Simulation summary

r²SCAN predicts that Cu<sub>2</sub>Zr<sub>2</sub>Si<sub>3</sub> (space group P4/nmm, No. 129) has a density of 6.02 g/cm³, an energy above competing phases of 31 meV/atom, a cohesive energy of 5.34 eV/atom and a states at Fermi level of 0.37 per eV per atom.
HSE gives V<sub>8</sub>GaMg<sub>7</sub>O<sub>16</sub> (space group P-1, No. 2) a magnetic moment of 0.03 μB per atom.
r²SCAN gives the Al interstitial (Al<sub>i</sub>) in Zr<sub>8</sub>C<sub>4</sub>O<sub>3</sub> (space group C2/m, No. 12) a change of the cell's net moment with one Al atom added of 0.00 μB.
r²SCAN+rVV10 gives PtRu<sub>2</sub> (space group P6<sub>3</sub>/mmc, No. 194) a density of 15.69 g/cm³, an energy above competing phases of 49 meV/atom, a cohesive energy of 6.48 eV/atom and a states at Fermi level of 1.13 per eV per atom.
r²SCAN+rVV10 predicts that ScBiCaSe<sub>4</sub> (space group P2/m, No. 10) has a density of 5.45 g/cm³, an energy above competing phases of 51 meV/atom and a cohesive energy of 4.31 eV/atom.
HSEsol gives Nb<sub>3</sub>TaCu<sub>12</sub>Te<sub>16</sub> (space group I-43m, No. 217) a magnetic moment of 0.00 μB per atom.
RPBE predicts that the (112) face of Sn<sub>4</sub>RhBa (space group Cmcm, No. 63) has a surface energy of 0.40 J/m².
r²SCAN+U predicts that Sr2CdWO6 (space group P21/c) has a formation energy of -2.63 eV per atom.
band alignment in G0W0 (on r²SCAN's bands) predicts that the (001) surface of MgHgS2 (space group P-4m2) has an ionisation energy by G0W0 at the most stable face of 7.14 eV and an electron affinity by G0W0 of 4.68 eV.
r²SCAN predicts that the (111) face of CoHf<sub>2</sub>P (space group P2<sub>1</sub>/m, No. 11) (NSP calculation) has a surface energy of 1.81 J/m².
r²SCAN predicts that Be<sub>3</sub>Mo<sub>2</sub>B<sub>2</sub> (space group C2/m, No. 12) has a magnetic moment of 0.00 μB per atom.
the study of doping limits (r²SCAN, against HSE06's band edges) predicts that InB<sub>3</sub>O<sub>6</sub> (space group C2, No. 5) has a n-type doping limit below the conduction-band bottom of -0.39 eV and a p-type doping limit above the valence-band top of 0.74 eV.
r²SCAN+rVV10 gives AlGeTe3 (space group P-31m) a volume of 29.9 Å³ per atom.
r²SCAN+U predicts that MoAlO<sub>3</sub> (space group P2<sub>1</sub>/m, No. 11) has an elongation of the equilibrium shape of 1.017, a flatness of the equilibrium shape of 2.29, a share of the equilibrium shape on its main form of face of 48 %, a mean surface energy of the equilibrium shape of 0.95 J/m² and a formation energy of a 5 nm particle of -2.462 eV per atom.
r²SCAN predicts that the (20-21) face of NdP<sub>3</sub>O<sub>9</sub>·3H<sub>2</sub>O (space group P-6, No. 174) has a surface energy of 0.47 J/m².
r²SCAN gives the (100) face of AlNi<sub>2</sub>O<sub>4</sub> (space group Fd-3m, No. 227) an adsorption energy of F by r2SCAN of -0.375 eV.